{"compound": "LiIn3AlAs3Se2", "space_group": "Imm2", "system": "(001) surface", "method": "r²SCAN+rVV10", "remark": "may be polar", "surface formation energy [J m-2]": 1.00}